Computed values

Ag<sub>2</sub>AlBaMg (#119) / PBEsol / heat of formation: -0.2 eV per atom
Ca<sub>2</sub>MgN<sub>2</sub> (#12), under biaxial strain of -1% in the (001) plane / AM05 / total energy per atom referenced to zero strain: 1.739 meV/atom / mean in-plane stress σ<sub>∥</sub> (positive = tensile): -1.576 GPa
Cu2Ga2Te3S (C2) / PET-MAD-S 1.6 (machine-learned potential) / cell volume per atom: 25 A^3/atom
AuCu<sub>2</sub>PdPt (#8) / PBEsol / calculated E<sub>g</sub>: 0.0 eV